First-principles data

r2SCAN meta-GGA run on LaPtAuCd2 (I4mm) finished: CIELAB lightness L* = 77, a* (CIELAB colour) = -4, b* = 13, chroma in the CIE L*a*b* colour space = 13
r2SCAN meta-GGA run on Zn₇AuLa₂ (P4̄m2, #115) finished: CIELAB lightness L* = 81, a* (CIELAB colour) = 4, b* = 2, chroma in the CIE L*a*b* colour space = 4
r2SCAN meta-GGA run on Y3Mg3Ni2 (C2/m) finished: CIELAB lightness L* = 79, a* (CIELAB colour) = -2, b* = 0.00, chroma in the CIE L*a*b* colour space = 2
r2SCAN meta-GGA run on FeWB₄ (P6̄m2, #187) finished: CIELAB lightness L* = 75, a* (CIELAB colour) = 2, b* = 1, chroma in the CIE L*a*b* colour space = 3
r2SCAN meta-GGA run on Ga₃ZnAu₄Ca₂ (P4̄m2, #115) finished: CIELAB lightness L* = 87, a* (CIELAB colour) = -1, b* = 4, chroma in the CIE L*a*b* colour space = 4
r2SCAN meta-GGA run on Ca2MgIr2In3 (Cm) finished: CIELAB lightness L* = 77, a* (CIELAB colour) = 1, b* = 4, chroma in the CIE L*a*b* colour space = 4
r2SCAN meta-GGA run on TiNiSi-type SnPdLa finished: CIELAB lightness L* = 74, a* (CIELAB colour) = -4, b* = 3, chroma in the CIE L*a*b* colour space = 5
r2SCAN meta-GGA run on Sn₃Co₂ (P6₃/mmc, #194) finished: CIELAB lightness L* = 78, a* (CIELAB colour) = 1, b* = -1, chroma in the CIE L*a*b* colour space = 2
r2SCAN meta-GGA run on PuHSe (P6̄m2, #187) finished: CIELAB lightness L* = 56, a* (CIELAB colour) = -1, b* = -6, chroma in the CIE L*a*b* colour space = 6
r2SCAN meta-GGA run on SrPtAuSn2 (P4/nmm) finished: CIELAB lightness L* = 83, a* (CIELAB colour) = -2, b* = 7, chroma in the CIE L*a*b* colour space = 7
r2SCAN meta-GGA run on IrMgLi₂ (P4̄3m, #215) finished: CIELAB lightness L* = 84, a* (CIELAB colour) = 2, b* = 4, chroma in the CIE L*a*b* colour space = 4
r²SCAN+rVV10 run on La₃As₂Te (Immm, #71) finished: CIELAB lightness L* = 63, a* (CIELAB colour) = 0.00, b* = 1, chroma in the CIE L*a*b* colour space = 1
r2SCAN meta-GGA run on Co₂YGeP (I4mm, #107) finished: CIELAB lightness L* = 69, a* (CIELAB colour) = 2, b* = 0.00, chroma in the CIE L*a*b* colour space = 2
r2SCAN meta-GGA run on Ga₆PtY (P4/mmm, #123) finished: CIELAB lightness L* = 82, a* (CIELAB colour) = 0.00, b* = 1, chroma in the CIE L*a*b* colour space = 1
r2SCAN meta-GGA run on LaRhIrSi2 (I-4m2) finished: CIELAB lightness L* = 72, a* (CIELAB colour) = 1, b* = 3, chroma in the CIE L*a*b* colour space = 3
r2SCAN meta-GGA run on Nb4AuC2 (Cmcm) finished: CIELAB lightness L* = 77, a* (CIELAB colour) = 2, b* = 4, chroma in the CIE L*a*b* colour space = 4